First-principles data

At the r2SCAN level, Ba_{Rb} in monoclinic ZrAg2Rb2Se2Te2 in C2 (on 1 of 8 sublattice sites) shows an energy of substitution of -0.08 eV.
At the PET-OMat-S (machine-learned potential) level, the (11-20) trigonal Al3Pt2 surface in P-3m1 (t_film = 8.4 Å) shows a surface energy of 1.31 J m⁻².
According to r2SCAN, Ge substituting for In in a sheet of InSiTe3 (1 in 6) (remark: doubtful) has a total magnetic moment per cell of 0.500 μB and a maximum local spin moment of 0.056 μB.
At the r2SCAN level, neutral Al_{i} in tetragonal AlZn4Cu3Y2 in P-4m2 (supercell of 40 atoms) shows a D(E) averaged from about 0.4 eV below to about 0.4 eV above E_F of 0.475 states/eV per atom.